Computed values

| crystal | space group | case | functional | remark | result | measured |
|---|---|---|---|---|---|---|
| rhombohedral Mg31BAsSe31 | R3m, rhombohedral | - | HSEsol | - | crystal density 3.35 g/cm³; signed distance to the hull of all other phases (positive above) 75 meV/atom | - |
| tetragonal TiCu2K2S4 | P4_2/mcm, tetragonal | - | r²SCAN | - | net magnetization 0.00 μ_B/atom | - |
| rhombohedral Sn3Zn4Ag4O12 | R3m, rhombohedral | - | HSE06 | - | atomic volume 14.3 Å³ per atom | - |
| monoclinic Sn7Ga15ScNiO40 | Pm, monoclinic | - | r²SCANh | - | atomic volume 11.7 Å³ per atom | - |
| orthorhombic Mg12SbTe10I | Pmm2, orthorhombic | - | r²SCAN+rVV10 | - | crystal density 3.78 g/cm³; signed distance to the hull of all other phases (positive above) 18 meV/atom; cohesive energy (E_coh) 3.10 eV/atom | - |
| NiCuBi | Fm-3m | - | r²SCAN+rVV10 | - | net magnetization 0.00 μ_B/atom | - |
| tetragonal SnMnLi2O4 | P4_1, tetragonal | - | r²SCAN+U | - | formation energy from the elements -2.07 eV/atom | - |
| rhombohedral AuPt3Sb8 | R-3, rhombohedral | - | r²SCAN | - | atomic volume 23.6 Å³ per atom | - |
| hexagonal ZnKHTe | P6_3mc, hexagonal | neutral missing Zn atom (VZn), Zn-rich | r²SCAN+rVV10 | - | defect formation enthalpy ΔH_f 1.61 eV | - |
| rhombohedral Pd3Ba2Ge | R-3m, rhombohedral | - | r²SCAN | - | net magnetization 0.00 μ_B/atom | - |
| Ba3Ge2Si2Te | I-42m | neutral Te vacancy, Te-rich | r²SCAN+rVV10 | - | defect formation enthalpy ΔH_f 3.71 eV | - |
| Ti8Sn15TeO48 | P1 | - | HSE06 | - | atomic volume 11.6 Å³ per atom | - |
| orthorhombic copper germanate (CuGeO3) | Pmmn, orthorhombic | - | r²SCAN+U+rVV10 | - | compression modulus 68 GPa | CuGeO3 (Pmma): bulk modulus = 40 GPa |
| tetragonal HgAgPd2 | P4/mmm, tetragonal | - | r²SCAN | - | formation energy from the elements -0.19 eV/atom | - |
| TbCu2Si2 | I4/mmm | - | r²SCAN | - | atomic volume 15.6 Å³ per atom | - |
| 2H-molybdenum diselenide | P6_3/mmc, hexagonal | - | r²SCAN | - | crystal density 6.47 g/cm³; signed distance to the hull of all other phases (positive above) -241 meV/atom; cohesive energy (E_coh) 4.31 eV/atom | density = 6.9 g/cm³, cohesive energy = 4.55 eV per atom (heats of formation) |
| tetragonal Ir8Ru | I4/mmm, tetragonal | - | r²SCAN | - | crystal density 21.41 g/cm³; signed distance to the hull of all other phases (positive above) -5 meV/atom; cohesive energy (E_coh) 7.06 eV/atom; density of states at the Fermi level 0.72 per eV per atom | - |
| monoclinic Hf3TeO8 | P2_1/c, monoclinic | - | r²SCAN | - | formation energy from the elements -3.09 eV/atom | - |
| Ti3Cr2Ge3 | P63/mcm | - | r²SCAN | - | crystal density 6.40 g/cm³; signed distance to the hull of all other phases (positive above) 30 meV/atom; cohesive energy (E_coh) 4.56 eV/atom; density of states at the Fermi level 0.87 per eV per atom | - |
| monoclinic Sr3Ge2Sb4 | Pc, monoclinic | - | r²SCANh | - | formation energy from the elements -0.79 eV/atom | - |
| Ga2Ge2O7 | P-1 | interstitial H | a hydrogen-like model (on r²SCAN's band mass) | a hydrogen-like estimate | donor ionization energy 0.02 eV; min(E_T − E_V, E_C − E_T) for the deepest defect level 0.02 eV | - |
| Mn9Fe11Ge12 | P-62m | - | r²SCAN | - | formation energy from the elements -0.09 eV/atom | - |
| tetragonal SnMgK2O4 | I-4, tetragonal | - | HSE06 | - | calculated bandgap energy 4.43 eV | - |
| orthorhombic NiYSi2 | Cmcm, orthorhombic | - | r²SCAN | - | atomic volume 16.1 Å³ per atom | - |
| realgar (As4S4) | P21/c | - | r²SCAN+rVV10 | - | formation energy from the elements -0.14 eV/atom | formation enthalpy = -36 kJ/mol for AsS (α, realgar, 298.15 K) |
| rhombohedral barium bismuthate (BaBiO3) | R3, rhombohedral | - | a learned potential, on slabs that it relaxed and DFT didn't | - | area-weighted surface energy of the Wulff shape (MLIP-relaxed slabs, no DFT relaxation) 0.70 J/m^2; Wulff area fraction of the main facet family from slabs relaxed with a machine-learning potential but not with DFT 22 %; flatness of the equilibrium crystal shape from slabs relaxed with a machine-learning potential rather than DFT 1; elongation of the Wulff construction from slabs optimized with a machine learning interatomic potential but not with DFT 1.06; Wulff shape sphericity (MLIP-relaxed slabs, no DFT relaxation) 0.96 | - |
| Rb2K4Mg3Si3Te6Se6 | Cmm2 | - | r²SCAN+rVV10 | - | rigidity modulus 13 GPa; Young's modulus (Y) 33 GPa | - |
| BaMoO4 | Pnma | - | r²SCAN+U | - | net magnetization 0.00 μ_B/atom | - |
| Ni4GeO6 | Pmma | - | r²SCAN+U | - | calculated lowest direct bandgap 1.89 eV | - |
| tetragonal Ta2Zn2Ca3SiO12 | I4_1/acd, tetragonal | - | r²SCAN | - | net magnetization 0.00 μ_B/atom | - |
| Li3CdSbO5 | P-1 | - | r²SCAN | - | net magnetization 0.00 μ_B/atom | - |
| triclinic tricalcium phosphate (Ca3(PO4)2) | P-1, triclinic | - | r²SCAN | - | crystal density 3.05 g/cm³; signed distance to the hull of all other phases (positive above) 18 meV/atom; cohesive energy (E_coh) 5.87 eV/atom | Ca3(PO4)2 (phase not stated): density = 3.14 g/cm³ (given as specific gravity), cohesive energy = 7278 kJ/mol (298 K, enthalpy of atomisation at 298.15 K) |